Calculated properties

At the SevenNet-0 (machine-learned potential) level, TaNb4 (space group I4/m) shows a volume per atom of 18 Å³/atom. At the r2SCAN level, Ni8Zn5HgGe2 (space group Cmmm) shows a volume per atom of 12 Å³/atom. At the SevenNet-l3i5 (machine-learned potential) level, Co3Cu3Ni2 (space group P2/m) shows a volume per atom of 11 Å³/atom. At the PET-OMAD-S (machine-learned potential) level, In2Ga2S3Se3 (space group C2) shows a volume per atom of 22 Å³/atom. At the PBEsol level, ZrTiCo2Ni12 (space group I4/mmm) shows a volume per atom of 11 Å³/atom. At the PET-OMat-S (machine-learned potential) level, Ti2WCo (space group Cmmm) shows a volume per atom of 15 Å³/atom. At the SevenNet-0 (machine-learned potential) level, FeCo4Ni7 (space group P-1) shows a volume per atom of 11 Å³/atom. According to r²SCAN-L, Ga2AlP2As (space group Fmmm) has a volume per atom of 17 Å³/atom. At the HSE06 level, Ba2ScTiO6 (space group Fm-3m) shows a volume per atom of 14 Å³/atom. At the PBEsol level, Zr6InBi (space group Pm-3) shows a volume per atom of 22 Å³/atom. At the PBE0-1/3 level, MgIn2S2Te2 (space group C2) shows a volume per atom of 31 Å³/atom. According to PBEsol, TiV3Ru8Ni4 (space group I4/mmm) has a volume per atom of 13 Å³/atom.